First-principles data

Formula, Space group, Theory, Enthalpy of formation [eV atom⁻¹]
HfZn2Sn, P4/mmm, DFT (r2SCAN), -0.2
La3Ga5TaO14, P321, DFT (r2SCAN), -2.7
K2LiAgF6, Fm-3m, DFT (r2SCAN), -2.4
NaAlP, C2/m, DFT (r2SCAN), -0.6
Sr3Pd3Cu, C2/m, DFT (r2SCAN), -0.5
Pd7Zn, Fm-3m, DFT (r2SCAN), -0.2
Na6O(SeO4)2, Fm-3m, DFT (r2SCAN), -1.5
RuIr, P-6m2, DFT (r2SCAN), 0.0